Calculated properties

SevenNet-l3i5 (machine-learned potential) gives a neutral vacancy on the Al sublattice (V_{Al}) (9-fold site) in RhAl5 (I4/mcm, tetragonal) (Al-rich case, periodic cell with 48 atoms) a ΔE_f of 1.00 eV.
SCAN+rVV10 gives a neutral Ir vacancy in Mo5RuIrAl (Pmm2) (32-atom cell, from the pure elements) (remark: doubtful: it includes the strain energy of another functional's geometry) a ΔE_f of 4.51 eV.
HSE06 predicts that a neutral vacancy on the Zn sublattice (V_{Zn}) in Y2ZnAl3 (Fmmm, orthorhombic) (vs. pure elements, 36 atoms/cell) (remark: doubtful: it includes the strain energy of another functional's geometry) has a ΔE_f of 1.73 eV.
SCAN+rVV10 predicts that a neutral vacancy on the Mg sublattice (v_{Mg}) (site 1 of 3) in CaMg6VO8 (P4/mmm, tetragonal) (vs. pure elements, 32 atoms/cell) (remark: doubtful: it includes the strain energy of another functional's geometry) has a ΔE_f of 5.48 eV.
r2SCAN predicts that a neutral vacancy on the Pt sublattice (V_{Pt}) in a sheet of MnPt2Se6 (vs. pure elements, 27 atoms/cell) has a ΔE_f of 3.27 eV.
LDA gives a neutral vacancy on the La sublattice (V_{La}) (site 1 of 2) in LaZnAl (Imm2, orthorhombic) (vs. pure elements, 24 atoms/cell) (remark: doubtful: it includes the strain energy of another functional's geometry) a ΔE_f of 2.86 eV.
r²SCAN+rVV10 predicts that a neutral H interstitial defect (H_{i}) in NbWMo2Se8 (Cm, monoclinic) (vs. pure elements, 24 atoms/cell) has a ΔE_f of 0.65 eV.
r2SCAN gives a neutral Ti self-interstitial (Ti_{i}) in TiNbAlC (P-3m1, trigonal) (vs. pure elements, 32 atoms/cell) a ΔE_f of 2.90 eV.
PET-OMat-S (machine-learned potential) gives neutral Pd on the Te site (Pd_{Te}) in PdGeTe (P2_13, cubic) (vs. pure elements, 24 atoms/cell) a ΔE_f of 1.24 eV.
PET-OMAD-S (machine-learned potential) predicts that a neutral vacancy on the Cu sublattice (V_{Cu}) in Pd3AgCu2 (P4/mmm, tetragonal) (vs. pure elements, 24 atoms/cell) has a ΔE_f of 1.35 eV.
PBEsol gives neutral Ta on the Hf site (Ta_{Hf}) in a sheet of HfZrTaSe6 (vs. pure elements, 36 atoms/cell) a ΔE_f of 1.49 eV.
r²SCAN+SOC predicts that a neutral H interstitial defect (H_{i}) in Pt3Cu2Al10 (I4/mmm, tetragonal) (vs. pure elements, 30 atoms/cell) (remark: doubtful: it includes the strain energy of another functional's geometry) has a ΔE_f of 0.63 eV.
HSE06 predicts that a neutral Pt vacancy in CaPtZnAl2 (I4mm) (25-atom cell, from the pure elements) (remark: doubtful: it includes the strain energy of another functional's geometry) has a ΔE_f of 2.94 eV.
r²SCAN+D3(BJ)-ATM gives neutral Ta on the La site (Ta_{La}) in Sr2LaTaO6 (P2_1/c, monoclinic) (vs. pure elements, 40 atoms/cell) (remark: doubtful: it includes the strain energy of another functional's geometry) a ΔE_f of 4.19 eV.
PBEsol predicts that a neutral Y self-interstitial (Y_{i}) in Y3Pd12Bi (P4/mmm, tetragonal) (vs. pure elements, 32 atoms/cell) has a ΔE_f of 4.79 eV.
PBEsol gives neutral Ga on the Al site (Ga_{Al}) in InGa4AlAs6 (Pm, monoclinic) (vs. pure elements, 48 atoms/cell) a ΔE_f of 0.23 eV.